CCSD(T)//ωB97X-D3(BJ) gives the gas-phase dissociative electron attachment e⁻ + RuF2(NH2) → RuF(NH2)⁻ + F (remark: not checked against measurements; a ground state's spin is unsure) a thermochemical threshold at 0 K of 2.25 eV.